DFT-PBEsol run on tetragonal HfNi7As2(100) surface (No. 139), 3.7-Å-thick slab finished: mean density of states in a window of roughly ±0.2 eV centred on E_F = 0.490 states/eV per atom
DFT-PBEsol run on rhombohedral Sr2NiCu(11-20) surface (No. 160), 4.2-Å-thick slab finished: mean density of states in a window of roughly ±0.2 eV centred on E_F = 0.788 states/eV per atom
r²SCAN+SOC run on tetragonal ScAgAs2 (No. 129) finished: mean density of states in a window of roughly ±0.2 eV centred on E_F = 0.278 states/eV per atom
DFT-HSE06 run on SrRh2Zn, film with its surfaces parallel to the (11-20) planes, ~11 Å thick, indexed on the ordered crystal's axes, outermost Rh replaced by Co finished: mean density of states in a window of roughly ±0.2 eV centred on E_F = 0.290 states/eV per atom, spin polarisation of the electronic states near the Fermi level = -5.55 %, max. atomic spin moment m_s = 1.970 μ_B
DFT-r2SCAN run on monoclinic Nb5In2(100) surface (No. 12), 14.9-Å-thick slab finished: mean density of states in a window of roughly ±0.2 eV centred on E_F = 0.765 states/eV per atom
r²SCAN+SOC run on tetragonal Ti3Mo2Zn(101) surface (No. 123), 12.0-Å-thick slab (remark: doubtful: the average over energy may be far from the value at the Fermi level itself, and can even change the other way) finished: mean density of states in a window of roughly ±0.2 eV centred on E_F = 1.022 states/eV per atom
HSEsol run on orthorhombic ZrPtGe(001) surface (No. 62), 7.7-Å-thick slab finished: mean density of states in a window of roughly ±0.2 eV centred on E_F = 0.419 states/eV per atom
DFT-PBEsol run on rhombohedral HfPd3(0001) surface (No. 166), 18.3-Å-thick slab finished: mean density of states in a window of roughly ±0.2 eV centred on E_F = 0.142 states/eV per atom
DFT-PBEsol run on Zr2Co2Sn, film with its surfaces parallel to the (100) planes, ~11 Å thick, indexed on the ordered crystal's axes, outermost Co replaced by Fe finished: mean density of states in a window of roughly ±0.2 eV centred on E_F = 0.984 states/eV per atom, spin polarisation of the electronic states near the Fermi level = -25.70 %, max. atomic spin moment m_s = 1.919 μ_B
DFT-r2SCAN run on Mn2FeCo (R3m), (11-20) surface, 7.3 Å film finished: mean density of states in a window of roughly ±0.2 eV centred on E_F = 0.591 states/eV per atom, spin polarisation of the electronic states near the Fermi level = -43.50 %, max. atomic spin moment m_s = 4.185 μ_B
DFT-HSE06 run on CaPd2InGa, film with its surfaces parallel to the (100) planes, ~9 Å thick, indexed on the ordered crystal's axes, outermost Ga replaced by Sn finished: mean density of states in a window of roughly ±0.2 eV centred on E_F = 0.468 states/eV per atom
DFT-HSE06 run on tetragonal Ba2La4Sb3O2(101) surface (No. 139), 9.7-Å-thick slab finished: mean density of states in a window of roughly ±0.2 eV centred on E_F = 0.520 states/eV per atom
SG4 run on tetragonal MgLa2(110) surface (No. 123), 5.3-Å-thick slab finished: mean density of states in a window of roughly ±0.2 eV centred on E_F = 1.741 states/eV per atom
DFT-PBEsol run on orthorhombic TiRu6Al5(010) surface (No. 65), 12.7-Å-thick slab finished: mean density of states in a window of roughly ±0.2 eV centred on E_F = 0.877 states/eV per atom
DFT-r2SCAN run on orthorhombic Hf2WTiO8(001) surface (No. 71), 10.1-Å-thick slab finished: mean density of states in a window of roughly ±0.2 eV centred on E_F = 0.254 states/eV per atom
DFT (LDA) run on tetragonal ScHf2Si2 (No. 127) finished: mean density of states in a window of roughly ±0.2 eV centred on E_F = 0.986 states/eV per atom
DFT-r2SCAN run on hexagonal TaAs(10-10) surface (No. 194), 8.7-Å-thick slab finished: mean density of states in a window of roughly ±0.2 eV centred on E_F = 0.654 states/eV per atom
r²SCAN+SOC run on Pd2Sn3 (P63/mmc), (0001) surface, 13.0 Å film (remark: doubtful) finished: mean density of states in a window of roughly ±0.2 eV centred on E_F = 0.442 states/eV per atom
DFT-r2SCAN run on tetragonal HfRu2Si2 (No. 139) finished: mean density of states in a window of roughly ±0.2 eV centred on E_F = 0.301 states/eV per atom
DFT-r2SCAN run on rhombohedral V4Mo(0001) surface (No. 166), 8.7-Å-thick slab finished: mean density of states in a window of roughly ±0.2 eV centred on E_F = 1.330 states/eV per atom
DFT-r2SCAN run on TiNbCN (I41md), (110) surface, 9.2 Å film finished: mean density of states in a window of roughly ±0.2 eV centred on E_F = 0.289 states/eV per atom
DFT-PBEsol run on ScRu4Sn6 (I-42m), (100) surface, 10.2 Å film finished: mean density of states in a window of roughly ±0.2 eV centred on E_F = 0.648 states/eV per atom
r²SCAN+D3(BJ)+SOC run on tetragonal Nb2Ru3Al (No. 123) finished: mean density of states in a window of roughly ±0.2 eV centred on E_F = 0.743 states/eV per atom
DFT-r2SCAN run on rhombohedral Ca4Se3(11-20) surface (No. 166), 10.3-Å-thick slab (remark: doubtful) finished: mean density of states in a window of roughly ±0.2 eV centred on E_F = 0.284 states/eV per atom
DFT-r2SCAN run on tetragonal Ti2Co (No. 140) finished: mean density of states in a window of roughly ±0.2 eV centred on E_F = 1.119 states/eV per atom
r²SCAN+D3(BJ)+SOC run on IrB3 (P-6m2), (11-20) surface, 5.8 Å film (remark: doubtful) finished: mean density of states in a window of roughly ±0.2 eV centred on E_F = 0.350 states/eV per atom
r²SCAN+SOC run on tetragonal AgAl3 (No. 129) finished: mean density of states in a window of roughly ±0.2 eV centred on E_F = 0.333 states/eV per atom
DFT (LDA) run on hexagonal TiCu2(10-10) surface (No. 191), 14.5-Å-thick slab finished: mean density of states in a window of roughly ±0.2 eV centred on E_F = 0.831 states/eV per atom
DFT-r2SCAN run on tetragonal RuPt5Pd4(101) surface (No. 123), 10.8-Å-thick slab (remark: doubtful) finished: mean density of states in a window of roughly ±0.2 eV centred on E_F = 1.642 states/eV per atom
DFT-HSE06 run on V5Cr4Ni (P4/mmm) finished: mean density of states in a window of roughly ±0.2 eV centred on E_F = 0.582 states/eV per atom
HISS+SOC run on orthorhombic Ni2SnSb(001) surface (No. 59), 13.5-Å-thick slab finished: mean density of states in a window of roughly ±0.2 eV centred on E_F = 0.400 states/eV per atom
r²SCAN+SOC run on LuCuAs2 (P4/nmm), (100) surface, 7.6 Å film finished: mean density of states in a window of roughly ±0.2 eV centred on E_F = 0.138 states/eV per atom